First-principles data

DFT-r2SCAN gives trigonal Hg3SnS2Te2 (P3m1, no. 156) (pressurized to 6 GPa) a density of states within about 0.2 eV of the Fermi energy of 0.137 states/eV per atom.